InGaAl₄As₆ in P3m1, Sb-on-As substitution (site 1 of 6), 1 of 24 replaced
functional: DFT (r2SCAN)
lattice parameter a: 4.067 Å
cell length c: 20.11 Å
mean distance between the dopant and its 4 nearest neighbours: 2.600 Å
relative change in volume per atom: 1.091 %